Calculated properties

Formula, Symmetry, Method, Remark, Result
tetragonal CuF2O2Sr2, "I4/mmm, #139", r²SCAN, -, density 5.191 g/cc; mean nearest-neighbour (NN) spacing 2.233 Å; unit cell dimension a 3.827 Å; lattice parameter c 13.49 Å; average of the 9 shortest interatomic distances from the Sr site 2.676 Å
cubic Cd6O8Ti, "Fm-3m, #225", r²SCAN, -, density 7.018 g/cc; mean nearest-neighbour (NN) spacing 2.171 Å; unit cell dimension a 9.302 Å; average of the 6 shortest interatomic distances from the Cd site 2.341 Å
Hf4Nb4ZnIn, Cmmm, GGA-PBEsol, -, density 11.03 g/cc; mean nearest-neighbour (NN) spacing 2.881 Å; unit cell dimension a 4.741 Å; length of lattice vector b 16.96 Å; lattice parameter c 4.739 Å; mean bond length at the In site for 14-fold coordination 3.147 Å
tetragonal ordered Ga0.6In0.4Bi, "I-4m2, #119", r²SCAN, -, density 7.118 g/cc; mean nearest-neighbour (NN) spacing 2.798 Å; unit cell dimension a 4.607 Å; lattice parameter c 32.62 Å; average of the 4 shortest interatomic distances from the In site 2.899 Å
orthorhombic CdCu4O6Zn, "Pmm2, #25", GGA-PBEsol, -, density 6.715 g/cc; mean nearest-neighbour (NN) spacing 1.936 Å; length of lattice vector b 9.747 Å; average of the 6 shortest interatomic distances from the Zn site 2.196 Å
monoclinic K4Pb2S2SeTe, "Pm, #6", r²SCAN, -, density 3.678 g/cc; mean nearest-neighbour (NN) spacing 2.876 Å; unit cell dimension a 9.111 Å; length of lattice vector b 4.451 Å; lattice parameter c 9.679 Å; lattice parameter β (conventional cell) 104.5 degrees
trigonal NaRbSb2Zn2, "P-3m1, #164", HSE, -, density 4.463 g/cc; mean nearest-neighbour (NN) spacing 2.944 Å; unit cell dimension a 4.537 Å; average of the 3 shortest interatomic distances from the Sb site 2.626 Å
trigonal CN4V2Zr3, "P3m1, #156", GGA-PBEsol, -, density 6.857 g/cc; mean nearest-neighbour (NN) spacing 2.184 Å; unit cell dimension a 2.978 Å; lattice parameter c 13.99 Å; average of the 6 shortest interatomic distances from the Zr site 2.277 Å
monoclinic GaN6Sc5, "P2/m, #10", r²SCAN, -, density 4.692 g/cc; mean nearest-neighbour (NN) spacing 2.215 Å; unit cell dimension a 5.490 Å; length of lattice vector b 3.159 Å; lattice parameter c 7.726 Å; lattice parameter β (conventional cell) 90.68 degrees
tetragonal Ga3SiY6Zn2, "I4mm, #107", r²SCAN, -, density 5.562 g/cc; mean nearest-neighbour (NN) spacing 3.057 Å; unit cell dimension a 5.011 Å; lattice parameter c 21.44 Å; average of the 14 shortest interatomic distances from the Zn site 3.266 Å
monoclinic CaCuF4, "P21/c, #14", HSE, -, density 3.554 g/cc; mean nearest-neighbour (NN) spacing 1.966 Å; unit cell dimension a 5.713 Å; length of lattice vector b 4.989 Å; lattice parameter c 6.250 Å; lattice parameter β (conventional cell) 109.5 degrees
tetragonal In2SbSe, "P4/mmm, #123", r²SCAN, -, density 6.739 g/cc; mean nearest-neighbour (NN) spacing 2.960 Å; unit cell dimension a 4.232 Å; lattice parameter c 5.920 Å; average of the 6 shortest interatomic distances from the Se site 2.982 Å
Y3Mg, Pm-3m, GGA-PBEsol, -, density 4.195 g/cc; mean nearest-neighbour (NN) spacing 3.441 Å; unit cell dimension a 4.866 Å; average of the 12 shortest interatomic distances from the Mg site 3.441 Å
hexagonal Al2PtTi6, "P-62m, #189", r²SCAN, -, density 5.892 g/cc; mean nearest-neighbour (NN) spacing 2.681 Å; unit cell dimension a 7.514 Å; lattice parameter c 3.091 Å; average distance from the Ti site to its first coordination shell 2.930 Å
orthorhombic CdGe4HgPd2Y2, "C222, #21", r²SCAN, -, density 8.431 g/cc; mean nearest-neighbour (NN) spacing 2.649 Å; unit cell dimension a 5.940 Å; length of lattice vector b 11.14 Å; lattice parameter c 5.919 Å; mean bond length at the Cd site for 8-fold coordination 2.791 Å
HgZnSi2P4, I-4, r²SCAN, -, density 4.629 g/cc; mean nearest-neighbour (NN) spacing 2.304 Å; unit cell dimension a 5.508 Å; lattice parameter c 10.55 Å; average of the 4 shortest interatomic distances from the Hg site 2.522 Å
trigonal Au2Cd3, "P-3m1, #164", r²SCAN, -, density 11.44 g/cc; mean nearest-neighbour (NN) spacing 2.780 Å; unit cell dimension a 4.641 Å; lattice parameter c 5.691 Å; average of the 11 shortest interatomic distances from the Au site 2.963 Å
monoclinic AtSSb, "P21/m, #11", r²SCAN, -, density 5.417 g/cc; mean nearest-neighbour (NN) spacing 2.729 Å; unit cell dimension a 7.240 Å; length of lattice vector b 4.164 Å; lattice parameter c 7.412 Å; lattice parameter β (conventional cell) 93.66 degrees
Ti2RhPtZn2, P-6m2, GGA-PBEsol, -, density 10.15 g/cc; mean nearest-neighbour (NN) spacing 2.534 Å; unit cell dimension a 4.356 Å; lattice parameter c 5.220 Å; average of the 11 shortest interatomic distances from the Zn site 2.706 Å
tetragonal AgCdNaO4Pb, "I-4, #82", r²SCAN, -, density 6.364 g/cc; mean nearest-neighbour (NN) spacing 2.154 Å; unit cell dimension a 4.995 Å; lattice parameter c 10.76 Å; mean bond length at the Ag site for 4-fold coordination 2.326 Å; mean bond length at the Na site for 4-fold coordination 2.287 Å
rhombohedral CdHfO3 (cadmium hafnate), "R-3, #148", r²SCAN, -, density 8.567 g/cc; mean nearest-neighbour (NN) spacing 2.081 Å; unit cell dimension a 5.517 Å; lattice parameter c 14.95 Å; average of the 6 shortest interatomic distances from the Cd site 2.346 Å
NiIn2SnBi, P3m1, r²SCAN, -, density 8.256 g/cc; mean nearest-neighbour (NN) spacing 2.720 Å; unit cell dimension a 4.273 Å; lattice parameter c 7.834 Å; average of the 7 shortest interatomic distances from the Ni site 2.683 Å
Mn2InGa2, Cmmm, GGA-PBEsol, not the ground state, density 7.942 g/cc; mean nearest-neighbour (NN) spacing 2.595 Å; unit cell dimension a 3.843 Å; length of lattice vector b 14.36 Å; lattice parameter c 2.759 Å; average of the 2 shortest interatomic distances from the Ga site 2.517 Å
orthorhombic CuHf2Ni, "Amm2, #38", r²SCAN, -, density 12.09 g/cc; mean nearest-neighbour (NN) spacing 2.632 Å; unit cell dimension a 4.091 Å; length of lattice vector b 3.254 Å; lattice parameter c 9.889 Å; average of the 9 shortest interatomic distances from the Cu site 2.680 Å
Y6As2PSb3, C2/m, GGA-PBEsol, -, density 5.804 g/cc; mean nearest-neighbour (NN) spacing 2.898 Å; unit cell dimension a 7.193 Å; length of lattice vector b 12.45 Å; lattice parameter c 7.300 Å; lattice parameter β (conventional cell) 109.2 degrees
monoclinic ordered Ba2Se0.5S2.5, "Cm, #8", r²SCAN, -, density 4.324 g/cc; mean nearest-neighbour (NN) spacing 2.755 Å; unit cell dimension a 8.914 Å; length of lattice vector b 8.298 Å; lattice parameter c 8.189 Å; lattice parameter β (conventional cell) 90.62 degrees
cubic ordered Sc0.75In0.25N, "P-43m, #215", r²SCAN, -, density 4.316 g/cc; mean nearest-neighbour (NN) spacing 2.113 Å; unit cell dimension a 4.900 Å; mean bond length at the In site for 4-fold coordination 2.179 Å; mean bond length at the Sc site for 4-fold coordination 2.103 Å
cubic IrPZr, "F-43m, #216", r²SCAN, -, density 9.593 g/cc; mean nearest-neighbour (NN) spacing 2.605 Å; unit cell dimension a 6.016 Å; average of the 4 shortest interatomic distances from the P site 2.605 Å
BaHfN2O8, C2/m, r²SCAN, -, density 5.023 g/cc; mean nearest-neighbour (NN) spacing 1.529 Å; unit cell dimension a 7.958 Å; length of lattice vector b 4.995 Å; lattice parameter c 7.881 Å; lattice parameter β (conventional cell) 95.29 degrees
tetragonal Al2IrTa2W3, "P4mm, #99", r²SCAN, -, density 15.16 g/cc; mean nearest-neighbour (NN) spacing 2.730 Å; unit cell dimension a 3.294 Å; lattice parameter c 11.71 Å; average of the 14 shortest interatomic distances from the W site 2.929 Å
Pb2Ge2STe3, R3m, r²SCAN, -, density 6.814 g/cc; mean nearest-neighbour (NN) spacing 2.902 Å; unit cell dimension a 4.290 Å; lattice parameter c 44.70 Å; average distance from the Pb site to its first coordination shell 3.128 Å
tetragonal ordered Zn0.5Cd0.5Se, "P-4m2, #115", r²SCAN, -, density 5.431 g/cc; mean nearest-neighbour (NN) spacing 2.515 Å; mean bond length at the Zn site for 4-fold coordination 2.473 Å; mean bond length at the Cd site for 4-fold coordination 2.641 Å